orthorhombic Ta3N5, electrons in the conduction band
functional: PBEsol on HSE06 bands
remark: Along at least one direction, the mobility isn't converged; The power factor isn't converged with the carriers' mesh of wavevectors
conductivity mass at 300 K (a): 0.21 m_e
conductivity mass at 300 K (b): 3.8 m_e
conductivity mass at 300 K (c): 0.84 m_e